Simulation summary

| Compound | Space group | Theory | Remark | Lowest optical-branch frequency at the BZ center (negative for an imaginary mode) [cm⁻¹] |
|---|---|---|---|---|
| FeGa5La | #123 | PET-OMat-S (machine-learned potential) | not the ground state | 53.21 |